copper [#225], cleavage fracture on a (111) plane decorated with Bi_Cu substitutional defects, 9.04 Bi per nm² or 1 per 2 primitive cells of the plane, neutral cell, cut between atomic planes 2.06 Å apart by r²SCAN+rVV10 on r²SCAN geometries (remark: the same calculation in r2SCAN missed its lab check; the guests by themselves already part the crystal) -> change in relaxed work of separation per Bi atom (bulk-to-surface segregation energy, negative if embrittling) -1.60 eV, relative change in relaxed cleavage energy compared with the pristine crystal -62.2 %